DFT results

At the r²SCAN level, As on Ti's site at the top of the slip by 1/3[-12-10] on (10-10) in hexagonal titanium (space group #194) (remark: this method probably overstates the magnetism) shows a magnetic moment of As (on the site nearest the fault plane) of 0.03 μB and a magnetic moment of As (far from the fault) of 0.00 μB.